Simulation summary

Calculations on CdSn4Te5(110) (space group #79) (film 7.0 angstroms in thickness) with HSE12s yield a calculated smallest valence-to-conduction band gap at the same k-point of 1.212 eV.